First-principles data

Within GGA-PBEsol, BiGa₂SbO₈(100) in Cmmm (9.7 Å thick) is found to have a surface energy of 1.62 J/m².